| Compound | Space group | System | Theory | Remark | Result |
|---|---|---|---|---|---|
| nickel substituted for aluminum at the coincidence interface of NiAl(110) and oxygen-terminated alpha-quartz SiO2(0001) | - | antisite replacing Al, d = 3.4 Å from the interface plane, antisite density 1/1.74 nm⁻², coincidence cell 15:8, twist 30°, ε(SiO2) = 2.9%, 0.8% | r²SCAN | not checked against measurements; an idealized interface, with no sites tried inside the SiO2; the partner has distorted | E_seg relative to a substitutional site in bulk NiAl (negative if bound) -0.12 eV |
| HfOs | Pm-3m | r2SCAN structure | r²SCAN | - | vF (Fermi-surface average) 9.09 ×10⁵ m/s |
| bare Cu(111) | - | ordered monolayer of the thiol C6HF5S (R-SH → RS* + ½ H2, R = pentafluorophenyl), 3.64 molecules per nm², 2 per cell | BEEF-vdW on rev-vdW-DF2 geometries | not checked against measurements; without the metal adatoms that real thiolates bind | SAM formation energy per molecule vs the unfunctionalized surface and gas-phase precursor (negative if exothermic) -0.86 eV |
| the gas-phase dissociative ionization e⁻ + ZrCpCl2 → ZrCpCl⁺ + Cl + 2 e⁻ | - | - | PBE0-D3(BJ)//ωB97X-D3(BJ) | not checked against measurements | thermodynamic energy threshold E_thr at 0 K 11.37 eV |
| initially unpassivated, dimerized germanium (100) in the buckled p(2×2) structure, after adsorbing 12.5 nitrogen atoms per nm² | - | removal of one surface atom as Ge(g), cell area 1.28 nm² | HSE06//r2SCAN+rVV10 | not checked against measurements; a rebuilt layer, which a real surface needn't reach; an upper bound | lowest removal energy found among the sites, with any ligands supplied by the surface 3.77 eV |
| pair of neutral N and W atoms in vacuum | - | lowest-energy state found, with respect to the isolated atoms | scalar-relativistic CCSD(T) | not checked against measurements; lacks spin-orbit coupling, which matters here | energy relative to the separated atoms at R = 0.8 Å 133.8 eV; energy relative to the separated atoms at R = 0.9 Å 74.18 eV; energy relative to the separated atoms at R = 1 Å 40.14 eV; energy relative to the separated atoms at R = 1.1 Å 20.21 eV; energy relative to the separated atoms at R = 1.2 Å 8.293 eV; energy relative to the separated atoms at R = 1.3 Å 1.159 eV |
| diamond cubic Si | - | Te_Si, charge state +1, 1 unpaired electron | HSE06 (partly with r2SCAN force constants) + T-matrix | not checked against measurements; leaves out scattering by the defect's spin or reorientation; from a small supercell, whose images affect the defect strongly | frequency of resonant phonon scattering 2.4 THz |
| bare W(110) | - | TaCl5 adsorbed, 1.13 nm² cell | optB88-vdW//r2SCAN+rVV10 | not checked against measurements | adsorption energy for molecular (undissociated) adsorption, negative if favorable -3.92 eV |
| polar orthorhombic (Pca21) ZrO2 with La on 6.25% of the cation sites and Nb on 6.25% of the cation sites | - | (001) film at 0% biaxial strain, one quasi-random Zr28La2Nb2O64 cell, single domain, axis 1 the long one and 3 along the polarization as counted from fluorite | r²SCAN | not checked against measurements | 33 component of the piezoelectric stress tensor e -1.80 C/m²; 31 component of the piezoelectric stress tensor e -2.52 C/m²; 32 component of the piezoelectric stress tensor e -1.99 C/m²; 15 component of the piezoelectric stress tensor e -0.37 C/m²; 24 component of the piezoelectric stress tensor e 0.81 C/m² |
| Zn(C2H5)2/Pd(111) (clean surface) | - | coverage 0.95 per nm², reacted: split into ZnC2H5 (on Pd) and C2H5 (on Pd), 1 Zn-C bond opened | r2SCAN+rVV10 | this method missed its lab check | reactive chemisorption energy, gas-phase reference (negative = exothermic) -2.80 eV |
| wurtzite AlN | - | C_N, charge +2, spin 1/2, about Cs symmetry, nucleus: Al with 4 N at 1.88 to 1.91 Å, 4.96 Å from the atom with the most spin, mean of 2 alike | HSE06 | this charge is never the stable one; the ground state is unsure; the isotropic part lacks core polarization | smallest-magnitude principal component of A(²⁷Al) 5.11 MHz; ²⁷Al principal hyperfine constant Aii (middle in magnitude) 5.13 MHz; ²⁷Al principal hyperfine constant Aii (largest in magnitude) 8.74 MHz |
| butanal adsorbed on β-Si3N4(0001) with 6.0 NH2 and 6.0 NH per nm² | - | intact molecule, surface coverage 0.67 nm^-2 | ωB97M-V//r2SCAN+rVV10 | not checked against measurements; at best metastable, as a reacted form is lower in r2SCAN+rVV10 | ΔE_ads (negative means binding) -0.54 eV |